Simulation summary

revPBE predicts that B1 lanthanum arsenide (-3% biaxial strain in the (001) plane) (remark: doubtful) has a density of states within about 0.2 eV of the Fermi level of 0.102 states/eV per atom.